Simulation summary

Crystal, Space group, Functional, Bulk modulus [GPa]
NbWMoNi, F-43m, DFT-PBEsol, 247